Simulation summary

With GGA-PBEsol, we obtain for orthorhombic Fe<sub>7</sub>Mn [Cmmm] (+0.5% biaxial strain in the (010) plane) a cell length a of 2.792 angstrom, a lattice parameter b of 3.914 angstrom, a unit-cell parameter c of 15.90 angstrom, a density of 8.524 g/cm³, a mean nearest-neighbour (NN) spacing of 2.404 angstrom and a shortest bond length from Mn to its first coordination sphere of 2.404 angstrom.
With LDA, we obtain for tetragonal Ru<sub>2</sub>MoZrN<sub>2</sub> [P4mm] a cell length a of 2.961 angstrom, a unit-cell parameter c of 8.382 angstrom, a density of 9.431 g/cm³ and a mean nearest-neighbour (NN) spacing of 2.049 angstrom.
Calculations on monoclinic Al<sub>5</sub>InN<sub>6</sub> [Cm] with r²SCAN yield a cell length a of 11.63 angstrom, a lattice parameter b of 3.166 angstrom, a unit-cell parameter c of 7.533 angstrom, a density of 4.134 g/cm³, a mean nearest-neighbour (NN) spacing of 1.904 angstrom and a lattice parameter β (conventional cell) of 104.8 °.
With GGA-PBEsol, we obtain for rock-salt SrTe a cell length a of 6.600 angstrom, a density of 4.972 g/cm³ and a mean nearest-neighbour (NN) spacing of 3.300 angstrom. Measurements on it find a = 6.66 Å (cF8) and a density of 4.83 g/cm³ (rock-salt).
Calculations on trigonal ZrHfS<sub>3</sub>Se [P3m1] with PBE+D3(BJ) yield a cell length a of 3.642 angstrom, a unit-cell parameter c of 11.65 angstrom, a density of 5.520 g/cm³, a mean nearest-neighbour (NN) spacing of 2.567 angstrom, a shortest bond length from S to its first coordination sphere of 2.542 angstrom and a maximum first-shell S–neighbour separation r<sub>max</sub> of 2.546 angstrom.
Calculations on orthorhombic AlIn<sub>3</sub>P<sub>2</sub>As<sub>2</sub> [Pmm2] (+1.5% biaxial strain in the (001) plane) with GGA-PBE yield a cell length a of 4.261 angstrom, a lattice parameter b of 4.276 angstrom, a unit-cell parameter c of 11.74 angstrom, a density of 4.529 g/cm³, a mean nearest-neighbour (NN) spacing of 2.559 angstrom and a shortest bond length from In to its first coordination sphere of 2.592 angstrom.
With PBE+U, we obtain for monoclinic FeCrBa<sub>2</sub>O<sub>5</sub> [Cc] a cell length a of 18.00 angstrom, a lattice parameter b of 5.761 angstrom, a unit-cell parameter c of 5.710 angstrom and a lattice parameter β (conventional cell) of 107.3 °.
With GGA-PBEsol, we obtain for Sn9Si7 [Cmm2] (+0.8% biaxial strain in the (001) plane) a cell length a of 8.608 angstrom, a lattice parameter b of 8.610 angstrom, a unit-cell parameter c of 12.04 angstrom, a density of 4.709 g/cm³, a mean nearest-neighbour (NN) spacing of 2.568 angstrom and a shortest bond length from Sn to its first coordination sphere of 2.589 angstrom.
Calculations on cubic Mn<sub>6</sub>W<sub>6</sub>C [Fd-3m] with GGA-PBE yield a cell length a of 10.98 angstrom.
With GGA-PBE, we obtain for monoclinic WSnO<sub>5</sub> [Pm] (at 16 GPa) a cell length a of 3.658 angstrom, a lattice parameter b of 3.712 angstrom, a unit-cell parameter c of 6.339 angstrom, a density of 7.382 g/cm³, a mean nearest-neighbour (NN) spacing of 1.892 angstrom and a shortest bond length from O to its first coordination sphere of 1.795 angstrom.
With GGA-PBEsol, we obtain for Ta2Cr3NbC6 [Pmmm] (+1.5% uniaxial strain along [010]) a cell length a of 3.052 angstrom, a lattice parameter b of 4.353 angstrom, a unit-cell parameter c of 9.154 angstrom, a density of 9.323 g/cm³, a mean nearest-neighbour (NN) spacing of 2.154 angstrom and a shortest bond length from Nb to its first coordination sphere of 2.165 angstrom.
With PBE+D3(BJ), we obtain for trigonal Mo<sub>4</sub>S<sub>5</sub>Se<sub>3</sub> [P3m1] (+1% biaxial strain in the (0001) plane) a cell length a of 3.227 angstrom, a unit-cell parameter c of 24.57 angstrom, a density of 5.852 g/cm³, a mean nearest-neighbour (NN) spacing of 2.450 angstrom, a shortest bond length from Mo to its first coordination sphere of 2.408 angstrom and a maximum first-shell Mo–neighbour separation r<sub>max</sub> of 2.525 angstrom.